Computed values

[PBEsol] Sr₃Ca₄Zn intermetallic in #123, neutral calcium on the strontium site (site 2 of 2), 32-atom cell: electronic DOS in a window of about ±0.4 eV centered on the Fermi energy = 1.179 states/eV per atom
[HSE06] Ba₈Ir₄AlGa₃ intermetallic in #160: calculated band-gap energy = 0.00 eV
[HSE06] TlInBr₃ (thallium indium bromide) in #146, cadmium dopant on an indium site (site 2 of 2), 1 in 6: calculated max. energy gap near E_F = 0.475 eV, calculated HOMO-LUMO gap = 0.000 eV
[PBEsol] SrNiCu₂ intermetallic in #166, (112̄0) surface plane, 8.2 Å film: electronic DOS in a window of about ±0.2 eV centered on the Fermi energy = 0.515 states/eV per atom
[r2SCAN+rVV10] A15 AlMo₃, indium dopant on an aluminum site, 6.25% In: electronic DOS in a window of about ±0.4 eV centered on the Fermi energy = 0.434 states/eV per atom
[r2SCAN+rVV10] Al6N2P3As in Cm, Zn substituting for Al (site 6 of 6), 1 in 18: calculated max. energy gap near E_F = 0.687 eV, calculated HOMO-LUMO gap = 0.000 eV
[r2SCAN] In3GaAsSb3 in R3m, (11-20) surface, 6.7 Å film: valence band maximum below the vacuum level = 4.88 eV
[PET-OMat-S (machine-learned potential)] LaVN2 in P3121: bulk modulus B_0 = 128 GPa
[r2SCAN] chalcopyrite ZnSiAs₂, germanium dopant on a zinc site, 10% Ge: lattice constant a = 5.648 Å, unit cell dimension c = 10.92 Å, average of the 4 shortest interatomic distances from the doping site = 2.626 Å, relative change in volume per atom = 1.464 %
[r2SCAN] Pd2In3 in P-3m1, Nb substituting for Pd, 1 in 12: electronic DOS in a window of about ±0.4 eV centered on the Fermi energy = 0.357 states/eV per atom
[PBEsol] PdIn intermetallic in #221: volume per atom = 17.1 Å³/atom
[SCAN] Sn₂Ge₃Si₇ in #6, neutral germanium-site vacancy (site 3 of 3), 24-atom cell: calculated HOMO-LUMO gap = 0.000 eV